Simulation summary

Q: What does r2SCAN give for CuIn2P5 in I-4?
A: The net magnetic moment is 0.00 μB/atom.

Task: estimate the r2SCAN+rVV10 result for La3 O1 Sn1 in Pm-3m.
Answer: net magnetic moment 0.00 μB/atom